Calculated properties

amorphous SiO2 with 4.1 OH per nm², band of the O-H stretch of hydrogen-bonded OH bonded to Si (the highest in wavenumber of 3 such; one mode per cell) at the reacting site before the step O-H* + SiMe3Cl → O-SiMe3* + HCl, 1.5 nm² cell by PBEsol (remark: such values missed their lab check in r2SCAN+rVV10; one small patch, and a learned potential made the glass) → harmonic frequency 3471 cm-1
otherwise hydrogen-terminated Si(110) surface, band of the bend of H bonded to two Si (one mode per cell) at the reacting site after the step SiH2CH3* → SiH* + CH4(g) (at two bonded surface atoms (Si-SiH2CH3 and Si-H)), cell area 1.3 nm² by r2SCAN+rVV10 (remark: the product may have lower forms) → harmonic frequency 684 cm-1, harmonic wavenumber ν̃ of the deuterated analogue (D instead of H) 495 cm-1
hydroxylated ($\bar{1}$11) face of monoclinic-phase HfO$_2$ with singly coordinated OH at 2.3 nm⁻², bridging OH at 2.3 nm⁻² and molecular H$_2$O at 2.3 nm⁻², band of the bend of OH bonded to Hf (3 modes per cell), cell area 1.3 nm² by PBEsol (remark: such values missed their lab check in r2SCAN+rVV10) → intensity-weighted ⟨ν̃_harm⟩ 692 cm-1
(0001) surface of β-Si$_3$N$_4$ bearing 6.0 NH$_2$ and 6.0 NH per square nanometer, band of the wag of NH2 bonded to two Si (mixed with the twist of NH2 bonded to two Si; one mode per cell) at the reacting site after the step N-H* + MoCl5 → N-MoCl4* + HCl, cell area 1.5 nm² by r2SCAN+rVV10 (remark: such values missed their lab check in r2SCAN+rVV10; the product may have lower forms) → harmonic frequency 1251 cm-1, harmonic wavenumber ν̃ of the deuterated analogue (D instead of H) 959 cm-1
hydroxylated α-Al2O3(0001), with 15.3 bridging OH per nm², band of the bend of OH bonded to two Al (the highest in wavenumber of 4 such; one mode per cell) at the reacting site after the step O-H* + MoOCl4 → O-MoOCl3* + HCl, 1.4 nm² cell by rev-vdW-DF2 (remark: such values missed their lab check in r2SCAN+rVV10; the product may have lower forms) → harmonic frequency 971 cm-1